DFT results

We ran HSE06 on oxygen vacancy near the a-HfO₂/a-InGaZn₄O₇ interface (0.9 Å into the amorphous InGaZn4O7 from interface 2) (remark: one site in one model; the glass itself may hold the carrier; this method missed its lab check) and found that its Et − Ev (+1/0), a-InGaZn₄O₇ is 1.71 eV.

We ran TASK on interstitial H near the interface of amorphous Al2O3 on amorphous InGaZn4O7 (4.4 Å into the amorphous InGaZn4O7 from interface 2, bonded to 1 O at charge +1, bonded to 1 In + 1 Zn at charge -1) (remark: one site in one model; the glass itself may hold the carrier; its depth differs with its charge; the same calculation in HSE06 missed its lab check) and found that its Et − Ev (+1/-1), a-InGaZn₄O₇ is 2.12 eV.